1. melt-quenched amorphous InGaZnO4 (quench rate 270 K/ps), Ga atom (bonded to 4 O at 1.84 to 1.87 Å) (the lower in coupling of 2 such), defect-free, quenched sample 2: HSE06 on r²SCAN geometries (remark: such values missed their lab check; a learned potential made the glass) gallium-71 quadrupolar coupling C_Q -9.8 MHz